Calculated properties

ωB97M-V/SMD//B3LYP-D4 predicts that the first transition state in the aqueous cleavage of the Sn-O bond of Sn(CH3)(OH)2-OSn(OH)2CH3 (a cluster model of a tin-oxo resist) by H2O2 (keeping its O-O bond) (3 further explicit waters, etchant at 1 mol/L, a path on which the metal first binds the new group; at this point: Sn-O forms) has a Wiberg bond index of the Sn–O bond to the leaving group of 0.37, a central Sn atomic charge (IAO) of 1.85 e, a charge of the departing O atom in the intrinsic atomic orbital basis of -0.86 e and a Wiberg bond order of the Sn–O bond being formed of 0.04.
ωB97M-V/SMD//B3LYP-D4 predicts that the first transition state in the aqueous cleavage of the Sn-O bond of SnF3-OSi(OH)3 (a cluster model of a silicate of Sn) by F⁻ (3 further explicit waters, etchant at 1 mol/L, a path on which the metal first binds the new group; at this point: Sn-F forms and 2 H transfers) has a Wiberg bond index of the Sn–O bond to the leaving group of 0.62, a central Sn atomic charge (IAO) of 2.09 e, a charge of the departing O atom in the intrinsic atomic orbital basis of -1.03 e and a Wiberg bond order of the Sn–F bond being formed of 0.05.
ωB97M-V/SMD//B3LYP-D4 gives the third transition state in the aqueous cleavage of the Sn-O bond of SnF3-OSi(OH)3 (a cluster model of a silicate of Sn) by HCl (3 further explicit waters, etchant at 1 mol/L, its parts already together, a path on which the metal first binds the new group; at this point: Sn-O breaks) a Wiberg bond index of the Sn–O bond to the leaving group of 0.12, a central Sn atomic charge (IAO) of 1.94 e and a charge of the departing O atom in the intrinsic atomic orbital basis of -0.88 e.
ωB97M-V/SMD//B3LYP-D4 predicts that the intermediate in the aqueous cleavage of the Sn-O bond of Sn(OH)3-OZn(OH)(H2O)2 (a cluster model of an oxide of In, Ga, Zn or Sn, such as IGZO or ITO) by HF (3 further explicit waters, etchant at 1 mol/L, a path on which the metal first binds the new group; at this point: with the bond whole and a new group other than water on the metal) has a Wiberg bond index of the Sn–O bond to the leaving group of 0.43, a central Sn atomic charge (IAO) of 1.96 e, a charge of the departing O atom in the intrinsic atomic orbital basis of -0.99 e and a Wiberg bond order of the new Sn–F bond of 0.42.